Simulation summary

With SevenNet-0 (machine-learned potential), we obtain for orthorhombic Zr5C4O in Immm, orthorhombic a volume of 13.0 Å3/atom. Calculations on cubic Rb2LiAsF6 in Fm-3m, cubic (-2.4% axial strain in the [001] direction) with r2SCAN+D3(BJ) yield a volume of 14.3 Å3/atom.